## near-interfacial V_O defect with one H atom added, a-HfO2 on a-Al2O3, 1.9 Å deep in a-HfO2, measured from interface 1
TASK results
remark: one site in one model; shallow levels aren't counted; the passivant doesn't stay bonded at the defect; a nearby site is lower; a lower state of another sort isn't counted; includes a wider rearrangement of the stack
stable defect charge at EF − EV = 0, with EV that of a-HfO2: 3 e
equilibrium defect charge in the n-type limit, EF = EC of amorphous HfO2: -1 e